Computed values

* GaAg₅Ba₆ [C2/m], Zn_{Ag} (site 3 of 3), 1 of 10 replaced: PBEsol substitution energy 0.15 eV
* IrGeP [Pmn21], (010) surface, 10.8 Å film: r²SCAN ⟨d_NN⟩ 2.326 Å, slab thickness d between the centres of the outermost atoms 9.772 Å, minimum interatomic distance 2.246 Å
* BaIn2Sb [P4mm], Ge substituting for In, 1 in 16: r²SCAN length of lattice vector a 4.592 Å, c lattice constant 6.398 Å, mean dopant–neighbour distance over the 6 closest atoms 3.108 Å, volume change per atom -0.787 %
* PdAl2 [Fm-3m], (110) surface, 18.7 Å film: LDA vacuum work function 4.66 eV
* IrFeMn₂ [Fm3̄m]: PBEsol net magnetic moment μ 1.75 Bohr magnetons per atom
* Ga₃InP₂As₂ [Pmm2], neutral V_{P} (next to 2 Ga and 2 In), 32 atoms per supercell, pure elements as reference: HSE06 (remark: doubtful: it includes the strain energy of another functional's geometry) formation energy E_f 3.14 eV
* SrRbCl₃ (100) surface [Pnma], 7.9 Å slab: rev-vdW-DF2 ionisation energy 6.92 eV
* AlRu₄Ti₂Hf [Pmmm]: LDA (remark: doubtful: it includes the strain energy of another functional's geometry) formation energy referenced to the Pmmm phases of Hf₃Ru₄Al and Ti₃Ru₄Al 25.94 meV per atom
* Pt₃U (0001) surface [P6₃/mmc], 7.4 Å slab: PBEsol mean density of states in a window of roughly ±0.2 eV centred on E_F 1.817 states/eV per atom, spin polarization around the Fermi energy 87.42 %, largest atomic spin magnetic moment 1.634 μB
* SnHg₂Sr₃Ge [C2/c]: LDA (remark: doubtful: it includes the strain energy of another functional's geometry) formation energy referenced to the Immm phases of Sr₃Hg₂Sn₂ and Sr₃Hg₂Ge₂ 8.123 meV per atom
* AlInO₃, thin film exposing the (100) face, film thickness ~10 Å, plane indexed on the ordered lattice, Se replacing the outermost O atoms: PBEsol theoretical electronic band gap 1.08 eV
* AlCu₃Ag₄ (112̄0) surface [R3m], 4.2 Å slab: SG4 (remark: doubtful: it includes the strain energy of another functional's geometry) surface formation energy 1.37 J/m^2
* SrHOCl [P6₃mc], Te_{Cl}, 1 of 8 replaced: HSE06 theoretical largest spacing between adjacent energy levels near the Fermi level 3.862 eV, theoretical energy gap between occupied and unoccupied states 0.000 eV, net spin magnetic moment per cell 1 μB, largest atomic spin magnetic moment 0.589 μB
* Zn₄Rh₈CdMgGe₂ [I4/mmm]: PET-OMat-S (machine-learned potential) bulk modulus B_0 160 GPa
* Al₂AgCo [P3̄m1]: r²SCAN theoretical electronic band gap 0.00 eV
* SnGe₄Si [Pm], neutral V_{Sn} (next to 4 Ge), 24-atom supercell: LDA mean density of states in a window of roughly ±0.4 eV centred on E_F 0.183 states/eV per atom
* Fe₅Ta₄Sc (110) surface [P4/mmm], 4.3 Å slab: HSE06 (remark: doubtful) vacuum work function 4.35 eV
* CuMn₄S₈ (001) surface [F4̄3m], 9.2 Å slab: WC (remark: not the ground state) net magnetic moment μ 0.95 Bohr magnetons per atom
* RhPCl₂, Te_{P} in a sheet, 1 of 9 replaced: HSE03 (remark: doubtful) ionisation energy 6.07 eV
* AlPt₂CaSi (100) surface [P4/nmm], 12.4 Å slab: HSE06 vacuum work function 3.94 eV
* AgPdSrBa [F4̄3m], neutral V_{Ag}, 32 atoms per supercell, pure elements as reference: PBEsol formation energy E_f 0.31 eV
* SnRuLa, thin film exposing the (001) face, film thickness ~10 Å, plane indexed on the ordered lattice, Ce replacing the outermost La atoms: PBEsol ⟨d_NN⟩ 2.441 Å, vertical distance between the top and bottom atoms 7.963 Å, distance from a substituted site to the nearest host atom in the film 2.212 Å
* MnFe3Se4 [P-42m], P substituting for Se, 1 in 16: r²SCAN (remark: doubtful: the cells may be in different spin or electronic states, so their differences needn't come from the stated change) mean density of states in a window of roughly ±0.4 eV centred on E_F 0.507 states/eV per atom, spin polarization around the Fermi energy -23.49 %, net spin magnetic moment per cell 0.605 μB
* Zn4Se3Te [I-42m]: Stillinger-Weber (force field) atomic volume 24.3 Å³ per atom
* ZnSnO₂ (001) surface [P1̄], 4.4 Å slab: LDA (remark: doubtful: it includes the strain energy of another functional's geometry) surface formation energy 0.43 J/m^2
* zinc indium selenide (ZnIn₂Se₄) [P4̄2m]: PBEsol bulk modulus B_0 39 GPa
* Sn₂GeSi [P6₃mc], neutral V_{Ge}, 32-atom supercell: PBEsol mean density of states in a window of roughly ±0.4 eV centred on E_F 0.289 states/eV per atom
* Pb3Si3C4Ge2 [Cm]: WC mean density of states in a window of roughly ±0.4 eV centred on E_F 0.255 states/eV per atom
* Hf3AlN [Cmcm], As substituting for Al, 1 in 6: MACE-MPA-0 (machine-learned potential) substitution energy -1.20 eV
* InTi₄C₂P [P6̄m2], Mg_{Ti} (site 2 of 2), 1 of 16 replaced: PBEsol mean density of states in a window of roughly ±0.4 eV centred on E_F 0.508 states/eV per atom
* Sn₃InIr₂Ca₂ [Cm], neutral Sn_{Ca} (next to 2 In, 3 Ir and 8 Sn), 32 atoms per supercell, pure elements as reference: PET-OMat-S (machine-learned potential) formation energy E_f 1.61 eV
* InTaOBr4 [C2], sheet, 4 layers: PBEsol CBM depth below vacuum 5.30 eV